Q: What does RPBE ΔSCF on r²SCAN+rVV10 geometries give for a surface W atom (bonded to 10 W, and to Si of the adsorbate; level with the adsorbate-free surface's top heavy atom) beside reacted SiH2 (split into Si (on W) and 2 × H (on W)) on bare (110)-oriented tungsten surface (coverage 0.88 per nm²) (remark: its lab check passed, but had no case like this; other products may be lower)?
A: The binding energy of the W 4f7/2 photoemission line (zero at the Fermi level, calibrated using one measured line) is 31.05 eV and the EB(W 4f7/2) − EB(substrate W 4f7/2) is -0.34 eV.